At the GGA-PBEsol level, the Au-Cd compound Au2Cd (Immm) shows a mean atomic volume of 18 Å^3/atom. According to r²SCAN+rVV10, Ba2HfS4 (I4/mmm) has a mean atomic volume of 27 Å^3/atom. According to HSE, the mercury zinc sulfide HgZn2S3 (Cmc21) has a mean atomic volume of 22 Å^3/atom. According to HSE, PtSnS (Pca21) has a mean atomic volume of 19 Å^3/atom. At the r²SCAN level, the W-Pd-Pt compound WPd4Pt4 (I4/mmm) shows a mean atomic volume of 15 Å^3/atom. At the r²SCAN level, Br3GeTl (R-3) shows a mean atomic volume of 38 Å^3/atom. At the r²SCAN level, lithium zinc vanadate (P21) shows a mean atomic volume of 13 Å^3/atom. According to r²SCAN, ordered W0.25Mo0.75C (P-6m2) has a mean atomic volume of 10 Å^3/atom.